Computed values

[VASP (PBEsol)] lithium-doped SnSe with a dopant concentration of 10^19 cm⁻³, grown at 500 °C with anion share 1 and a hydrogen partial pressure of 10^0 bar: log10 of the holes per cm³ = 20.11, acceptor level = 0.00087 eV, log10 of the solubility per cm³ = 20.44, supersaturation = -0.311 eV
[HSE (25% exact exchange in Si, 33% in Ge) defect energies with mass action] silicon containing 10^18.8 boron atoms per cm³ as grown in a 10^0 bar hydrogen ambient at 1200 °C: log10 of the holes per cm³ = 18.80, supersaturation = -0.353 eV
[VASP (PBEsol with hybrid band edges)] Si_(1−x)Ge_x (x = 5%) doped with 10^16.1 cm⁻³ Ga and grown at 700 °C: log10 of the holes per cm³ = 16.10, log10 of the solubility per cm³ = 19.01
[our DFT code (r2SCAN)] zinc-doped BAs with a dopant concentration of 10^20.05 cm⁻³, grown at 900 °C and anion share 0.5: log10 of the holes per cm³ = 20.05, acceptor level = 0.0823 eV, log10 of the solubility per cm³ = 14.71, supersaturation = 1.69 eV